First-principles data

The initial uptake of (2,4-dimethylpentadienyl)(ethylcyclopentadienyl)ruthenium after the inhibitor trimethoxy(propyl)silane (100 Pa; a full layer wherever it stays) on clean Ru(0001) surface versus an a-SiO2 surface with 4.1 OH groups per nm² (at 10 Pa precursor) was studied in transition-state theory on rev-vdW-DF2//r2SCAN+rVV10 (no better than guessing on published processes) (remark: this method missed its lab check on sticking probabilities; first steps on ideal surfaces, not a film's selectivity; one patch of a glass that a learned potential made; the limits are for a further step that takes 1 s or no time; the slab has a lower form; this approach missed its lab check on selectivity; uptake on Ru(0001) may be too high; uptake on SiO2 is rough), where its log10 uptake-rate ratio, Ru(0001) over SiO2, at 150 °C (lower bound) equals -19.5 and its upper limit of the log10 uptake-rate ratio Ru(0001)/SiO2 at 150 °C equals -10.1.